Calculated properties

Crystal & Case & Functional & Remark & Activation barrier (from the adsorbed state) [eV] & Transition-state energy (relative to the separated reactants) [eV] & Reverse barrier (from the adsorbed products) [eV] & Overall barrier (largest rise from any state to a later one, desorption included) [eV] \\
\hline
α-cristobalite SiO2(101) with 4.9 single silanols per nm² & reaction Ge-O-H* + ZrCl4 → Ge-O-ZrCl3* + HCl (next cycle's ligand exchange; following O-H* + GeCl4 → O-GeCl3* + HCl and then O-GeCl3* + H2O → O-GeCl2(OH)* + HCl and then O-GeCl2(OH)* + H2O → O-GeCl(OH)2* + HCl and then O-GeCl(OH)2* + H2O → O-Ge(OH)3* + HCl; the grafted Ge is bonded to one O of the surface), 1.63 nm² cell & HSE06-D3(BJ)//r²SCAN+rVV10 with a ωB97M-V cluster correction & r2SCAN+rVV10 missed its lab check on barriers; a lower path may exist & 1.13 & -0.64 & 0.35 & 1.28 \\